Calculated properties

| Compound | Case | Functional | Remark | Result |
|---|---|---|---|---|
| pristine Al(111) | surface Al atom (bonded to 9 Al, and to Hf of the adsorbate; 0.1 Å above the adsorbate-free surface's top heavy atom; one of 2 alike) beside intact adsorbed Hf(NEtMe)4, at a coverage of 0.69/nm² | RPBE ΔSCF on r²SCAN+rVV10 geometries | its lab check passed, but had no case like this | Al 2p3/2 binding energy (referenced to the Fermi level, calibrated to one measured line) 72.52 eV; binding energy offset of the aluminum 2p3/2 photoemission peak from the substrate's own peak -0.13 eV |
| bare amorphous Al2O3 | surface Al atom (bonded to 3 O, and to Cl of the adsorbate; 0.1 Å below the adsorbate-free surface's top heavy atom) beside reacted SiH2Cl2 (split into ClH2Si (on O) and Cl (on Al)), coverage 0.90 per nm² | PBEsol ΔSCF on r²SCAN+rVV10 geometries | its lab check passed, but had no case like this; one small patch, and a learned potential made the glass; its calibration, in a metal, may not carry over; other products may be lower | E_B(Al 2p3/2) (adsorbate-free surface E_vac = 0, calibrated to one experimental line) 79.72 eV |
| bare AlN(10-10) surface | surface Al atom (bonded to 3 N, and to Cl of the adsorbate; level with the adsorbate-free surface's top heavy atom; Al-N 1.84 to 1.95 Å, Al-adsorbate Cl 2.20 Å; one of 2 alike) beside intact adsorbed TaCl5, at a coverage of 1.08/nm² | PBEsol ΔSCF on r²SCAN+rVV10 geometries | its lab check passed, but had no case like this; partly dissociated, with a bond stretched by over 18%; its calibration, in a metal, may not carry over; at best metastable, as a reacted form is lower | E_B(Al 2p3/2) (adsorbate-free surface E_vac = 0, calibrated to one experimental line) 78.54 eV |